Simulation summary

## cleavage of hydrogen from surface-bound SiHN(CH₃)₂, with SiN(CH₃)₂ and H both staying adsorbed, on NbSi₂(101̄2) terminated by silicon
r²SCAN+rVV10//rev-vdW-DF2 results
remark: not checked against measurements
reaction energy relative to isolated adsorbed species, without coadsorbate interactions: -0.30 eV

## gaseous Ni(hfac)2, hfac: hexafluoroacetylacetonato
ωB97M-V//PBE0-D3(BJ) results
remark: a ground state's spin is unsure
energy of the broken-symmetry singlet relative to the triplet: 1.9 kJ mol⁻¹